Computed values

Crystal  Case  Method  Remark  Hf 4f7/2 BE shift from the substrate signal [eV]
hydroxyl-covered m-HfO₂(-111) with terminal OH at 2.3/nm², bridging OH at 2.3/nm² and H₂O at 2.3/nm²  surface Hf atom (bonded to 6 O, and to O of the adsorbate; 1.9 Å below the adsorbate-free surface's top heavy atom) beside intact adsorbed HCOOH, 0.76 nm⁻² coverage  HSE06 ΔSCF on r2SCAN+rVV10 geometries  its lab check passed, but had no case like this; at best metastable, as a reacted form is lower; less sure for a transition metal in a compound  0.34